At the r2SCAN+rVV10 level, NaCu₅S₃ (P6₃22) shows an average volume per atom of 16 Å3/atom.